formula, case, method, remark, result
a-InGaZnO4 model prepared by cooling at 3 K/ps, nearest metal to an H on metal at an O vacancy holding two H (charge 0), HSE06 on r²SCAN geometries, "such values missed their lab check, which had only other elements; a learned potential made the glass; some sites include a lasting rearrangement of the glass", mean magnitude of the ¹¹⁵In quadrupolar coupling constant C_Q over 7 sites where that atom is In 324 MHz; lowest absolute value of C_Q(¹¹⁵In) across 7 sites occupied by indium 163 MHz; upper end of the range of ¹¹⁵In C_Q magnitudes at 7 indium sites 418 MHz; spread (1 s.d.) in the absolute value of the nuclear quadrupole coupling constant C_Q of ¹¹⁵In among 7 sites where the atom is indium 95 MHz
amorphous indium gallium zinc oxide with an atomic ratio of In:Ga:Zn = 4:1:1, nearest metal to an H on metal at interstitial H (charge -1), LAK on r²SCAN geometries, "such values missed their lab check, which had only other elements; a learned potential made the glass; some sites aren't minima in HSE06; some sites include a lasting rearrangement of the glass; most sites probably have a lower form", mean magnitude of the ¹¹⁵In quadrupolar coupling constant C_Q over 15 sites where that atom is In 253 MHz; lowest absolute value of C_Q(¹¹⁵In) across 15 sites occupied by indium 166 MHz; upper end of the range of ¹¹⁵In C_Q magnitudes at 15 indium sites 376 MHz; spread (1 s.d.) in the absolute value of the nuclear quadrupole coupling constant C_Q of ¹¹⁵In among 15 sites where the atom is indium 65 MHz; average of abs(C_Q) for indium-115 over the 9 sites where it is bound to 4 O and 1 H 238 MHz